rev-vdW-DF2 run on reaction Al(iPr-amd)(C2H5)2* → Al(iPr-amd)(C2H5)* + C2H5* on Al-terminated NiAl(100), iPr-amd: N,N'-diisopropylacetamidinate (remark: this method puts whole depositions too far uphill; a bond is so stretched that an adsorbate may be little more than its pieces) finished: ΔE_rxn (species adsorbed separately) = -0.99 eV
rev-vdW-DF2 run on surface reaction AlHF* → AlF* + H* on aluminum-terminated D023-ZrAl3(110) (remark: this method puts whole depositions too far uphill) finished: ΔE_rxn (species adsorbed separately) = 0.21 eV
rev-vdW-DF2 on r2SCAN+rVV10 geometries run on amorphous Zn2SiO4, reaction Si-O + NH3 → Si-NH2 + H-O of one molecule with one Si-O bond, at one 1.6 Å bond picked for a low transition state, with the attacked Si bonded to 4 O, and the leaving O to 1 Si and 1 Zn at an angle of 109° to the bond (remark: the same calculation in r2SCAN+rVV10 missed its lab check on reaction energies; a learned potential made the glass; other bonds change too; the search is unsure in glasses with a metal; includes a lasting rearrangement of the glass) finished: reaction energy ΔE referenced to the isolated molecule and the bare glass, negative if favorable = 0.02 eV
r2SCAN+rVV10 run on GaN(10-10) passivated with one NH2 group per top-layer Ga and one H atom per top-layer N, reaction N-H* + WF6 → N-WF5* + HF (first ligand exchange), 0.99 nm² cell (remark: not checked against measurements; other bonds change too) finished: overall reaction energy ΔE (isolated reactants → isolated products) = -1.12 eV, ΔE (separated reactants → adsorbed products, before desorption) = -1.74 eV, gaseous product desorption energy = 0.62 eV